Task: estimate the r²SCAN result for LaRu3Si7 in R-3c, no. 167.
Answer: states at the Fermi level per eV per atom of its element (La 5d) 0.26, states at the Fermi level per eV per atom of its element (La 4f) 0.070, states at the Fermi level per eV per atom of its element (Ru 4d) 0.37 and states at the Fermi level per eV per atom of its element (Si 3p) 0.20